Eu4FNa5O16Si4 in I-4; DFT (r2SCAN); bulk elastic modulus 104 GPa
AgLaSeSrTe2 in Cmcm; r²SCAN+rVV10; electric field gradient (EFG) Vzz at lanthanum nuclei -2.17 ×10²¹ V/m²; ηQ(La) 0.57; magnitude of e²qQ/h at the La site 10.8 MHz; max. NQR freq. (La) 2.23 MHz; electric field gradient (EFG) Vzz at tellurium nuclei 16.4 ×10²¹ V/m²; ηQ(Te) 0.13